Computed values

Formula, Symmetry, Method, Result
CuTcO4, Cmcm, r2SCAN+rVV10, E_form -1.30 eV per atom
orthorhombic Ge1 Rh2(101) surface, #62, r2SCAN meta-GGA, WF 4.76 eV
orthorhombic Ba1 Cu1 N1(110) surface, #63, r2SCAN+rVV10, WF 1.55 eV
cubic Co7 Ga16 Hf6, #225, r2SCAN meta-GGA, crystal density 10.19 g cm⁻³; signed distance to the hull of all other phases (positive above) 60 meV per atom; cohesive energy per atom 4.39 eV per atom; Fermi-level density of states 0.60 per eV per atom